First-principles data

cubic Sn3HgS4 (P-43m, no. 215) was studied in PET-OMAD-S (machine-learned potential), where its min. optical phonon freq. at Γ (imag. as negative) equals -90.42 cm-1.